Simulation summary

Mn3Fe2Co2 [R3m] by MEAM (force field) => mean atomic volume 11.7 A^3/atom
GdRhSi [Pnma], (110) slab, 3.7 Å film by HISS (remark: doubtful: it includes the strain energy of another functional's geometry) => E_surf 1.70 J/m^2
Fr₂ScTlBr₆ [Fm3̄m], neutral Tl interstitial, 30-atom cell by r²SCAN => displacement d_max of the most displaced host atom 0.827 angstrom
La₃Cu [Pnma], Co dopant on a Cu site, 25% Co by r²SCAN => lattice constant a 7.146 angstrom, b lattice parameter 10.30 angstrom, lattice parameter c 6.753 angstrom, mean dopant–neighbour distance over the 6 closest atoms 2.837 angstrom, lattice volume change on a per-atom basis -1.352 %
LaCu₂F₆ [C2/m], (110) slab, 11.1 Å film by r²SCAN => work function Φ 4.66 eV
lunar caustic [P2₁2₁2], (001) slab, 20.4 Å film by TASK => electron affinity χ 3.55 eV
SrZr₂Pt₂ [I4/mmm], neutral Pt interstitial, 25-atom cell, from the pure elements by optB88-vdW (remark: doubtful: it includes the strain energy of another functional's geometry) => ΔE_f -0.35 eV
Ag₄ZnCdGe₂Se₆Te₂ [Pm] by PET-OMAD-S (machine-learned potential) => aggregate shear-wave velocity V_S 1.500 km/s, θ_D from elastic constants 169.4 K
Ba₃SrO₈ [Immm] by PBEsol+D3 (remark: doubtful) => m_h* (harmonic average over directions) 2.909 m0
ReSTe [P1̄], 2D sheet, 1 layer by revTPSS (remark: doubtful: it includes the strain energy of another functional's geometry) => E_f -0.32 eV/atom
Nb₂Co₃Sn [P6₃/mmc] by GGA-PBEsol (remark: without LO-TO splitting) => maximum zone-center phonon frequency (no LO-TO splitting) 364 cm⁻¹
tetragonal silver indium disulfide, Pb dopant on an In site, 1 in 8 by PET-OMAD-S+D3(BJ) (machine-learned potential) => substitutional energy 1.35 eV
In₆P₂As₃Sb [P1], neutral P monovacancy (site 2 of 2), 24-atom cell, from the pure elements by BEEF-vdW (remark: doubtful: it includes the strain energy of another functional's geometry) => ΔE_f 1.82 eV
LaPt₄CuGa₂ [R3̄m], (112̄0) slab, 4.2 Å film by r2SCAN+SOC => work function Φ 4.58 eV
LuPtAl [Pnma], (001) slab, 11.5 Å film by HSEsol+SOC => electronic density of states near the Fermi level (within about 0.2 eV) 0.482 states/eV per atom
LaY₅P₆ [C2/m] by HSE => electronic density of states near the Fermi level (within about 0.4 eV) 0.056 states/eV per atom
Na2SVO4F3 [P-1], neutral Na vacancy (next to 2 F and 5 O), 44-atom cell by r2SCAN+rVV10 => cell spin magnetic moment 7 μ_B, maximum spin magnetic moment on a single atom 1.508 μ_B
beta-tungsten diphosphide, (100) slab, 6.3 Å film by r²SCAN => electronic density of states near the Fermi level (within about 0.2 eV) 0.582 states/eV per atom
Ti₂RuB₂ [P4/mbm], neutral Ru-on-Ti antisite defect, 30-atom cell, from the pure elements by LDA (remark: doubtful: it includes the strain energy of another functional's geometry) => ΔE_f 2.40 eV
Fe₄TiSi₃ [P4/mmm], N dopant on a Si site (site 3 of 3), 1 in 12 by GGA-PBEsol => substitutional energy 3.27 eV
VZn₃Ga₃ [R3̄m] by HSE => electronic density of states near the Fermi level (within about 0.4 eV) 0.235 states/eV per atom, shear modulus (VRH average) 60.10 GPa, VRH Young's modulus 150.1 GPa, second-order elastic constant C11 216.5 GPa, second-order elastic constant C12 63.39 GPa, second-order elastic constant C13 43.45 GPa
GeSiO₄ [P4̄2₁m] by LDA (remark: doubtful: it includes the strain energy of another functional's geometry) => E_f -2.53 eV/atom
WMo₃Se₄Te₄ [Cm] by r2SCAN+D3(BJ) => m_h* (harmonic average over directions) 1.038 m0
PdAg [P6̄m2], (112̄0) slab, 8.4 Å film by BLYP (remark: doubtful) => electronic density of states near the Fermi level (within about 0.2 eV) 0.750 states/eV per atom